Computed values

At the HSE12 level, Ti₂PdS₆ [P1̄, No. 2] shows a computed smallest direct gap of 1.631 eV.
At the GGA-PBEsol level, Bi substituting for Sn in Mg3RuPd2Sn3 [P-62m] (1 in 9) shows a density of states within about 0.4 eV of the Fermi level of 0.406 states/eV per atom.
According to GGA-PBEsol, the (112̄0) face of Ca₂AsI [R3̄m, No. 166] (6.5 Å slab) has a surface energy of 0.77 J/m².
According to HISS, a sulfur-for-oxygen substitution in FeMoO₄ (iron(II) molybdate) [F4̄3m, No. 216] (1-in-16 replacement) has a net spin moment of the cell of 16 μB and a largest spin moment on one atom of 3.502 μB.
At the GGA-PBEsol level, PbGe₄SeSTe₃ [Cm, No. 8] shows a volume of 25.2 Å³ per atom.
According to vdW-DF-C09, the (112̄0) face of Ir₂RhCo₃ [P3m1, No. 156] (5.3 Å slab) has a density of states within about 0.2 eV of the Fermi level of 1.419 states/eV per atom, a spin polarisation near the Fermi level of -22.50 % and a largest spin moment on one atom of 1.863 μB.
According to HSE06, the (001) face of YAlO₃ (yttrium orthoaluminate) [Pnma, No. 62] (7.7 Å slab) has an ionization potential of 7.25 eV.
According to r²SCAN, an indium-for-tin substitution in Mg₄HfSnO₈ [F4̄3m, No. 216] (1-in-4 replacement) has a net spin moment of the cell of 1 μB and a largest spin moment on one atom of 0.130 μB.